Computed values

We ran HSE06 on r2SCAN geometries on substitutional Fe on the Ga site at the Ga-core 30° Shockley partial in cubic gallium arsenide GaAs [F-43m, No. 216] (Burgers vector 1/6⟨112⟩, line along ⟨110⟩, glide plane (111), core structure: glide set, with its core atoms paired along the line, one defect per 16.0 Å of line) (remark: not checked against measurements; includes the potential of a charged line, which depends on the cell) and found that its core-site defect level (+1/-1) above bulk Ev is 0.69 eV.
When the gas-phase reaction NbCl5 → NbCl4 + Cl is calculated with PBE0-D3(BJ) (remark: not checked against measurements), the DH_298 (bond dissociation enthalpy) is 281.9 kJ/mol and the entropy of reaction at 298 K and 1 bar is 150 J/(mol K).
When the gas-phase reaction WOF4(PMe3) → WOF4 + PMe3 is calculated with a collision-limit estimate on ωB97M(2)//PBE0-D3(BJ) (remark: not checked against measurements), the upper-limit estimate of log10(k∞ / s⁻¹) at T = 200 °C is 6.6, the upper-limit estimate of log10(k∞ / s⁻¹) at T = 300 °C is 8.5 and the upper-limit estimate of log10(k∞ / s⁻¹) at T = 400 °C is 9.8.
When the gas-phase reaction SiH4 → SiH2 + H2 is calculated with transition-state theory on ωB97M(2)//PBE0-D3(BJ) with Lindemann falloff (remark: the same calculation in ωB97M-V missed its lab check on main-group rates), the log10 of the first-order rate constant in s⁻¹ at 300 °C under 100 Pa of N2 is -10.2.